Computed values

| compound | space group | system | theory | remark | conduction-band effective mass [m₀] |
|---|---|---|---|---|---|
| ZrPbO4 | I4_1md | - | TASK | - | 0.33 |
| Sc2Ga3AlN6 | C2/m | - | mBEEF | - | 0.61 |
| SrCaMgAsSb | Cmc2_1 | - | LDA | - | 0.29 |
| ordered W0.5Mo0.5SSe | C2/m | - | rev-vdW-DF2 | doubtful | 0.65 |
| SrSn2Te3 | P-3m1 | - | revTPSS | - | 0.17 |
| MgPSe3 | R-3 | - | r2SCAN+rVV10 | doubtful: differences from other cells or methods may come from unequal k-meshes, smearings or other settings | 0.63 |
| SbTeBr | P3m1 | - | HSE12 | - | 0.19 |
| SnO2 | P-3m1 | sheet, 1 layer | r2SCAN+D3(BJ) | - | 0.35 |
| Ag3VS3Se | R3m | - | r2SCAN | doubtful | 4.07 |
| AsSe2 | C2 | nanosheet, 1 layer | LDA | - | 0.81 |
| ordered In0.2Al0.6Ga0.2P0.6As0.4 | Cm | - | r2SCAN | doubtful | 0.34 |
| ordered MgSn0.5Si0.5P2 | I-4 | - | HSE06 | - | 0.44 |
| ordered Cs0.5Rb0.5VN2 | F-43m | - | rMS-RPBEl | - | 0.25 |
| Pb4CdSeS2Te2 | C2/m | - | PBEsol | doubtful | 0.19 |
| K2ScSbTe4 | P2/m | - | LDA | doubtful | 0.19 |
| ordered Sr0.5Ca0.5TaNO2 | Pm | - | r2SCAN | - | 0.80 |